r²SCAN+rVV10 gives (cyclopentadienyl)tris(dimethylamido)zirconium adsorbed on a full inhibitor layer of butanethiol (bound by BuSH + OH* → C4H9S* + H2O; 3.3 per nm²), less one molecule per cell, on amorphous HfO2 with 6.7 OH per nm² (1.19 nm² cell) (remark: one patch of a glass that a learned potential made) a shortest adsorbate–surface N–H distance (N of the adsorbate, H of the surface) of 1.75 angstrom, a precursor Zr height above the top non-hydrogen atom of the undisturbed layer of 1.6 angstrom and an adsorbate net charge from Bader analysis of 0.07 e.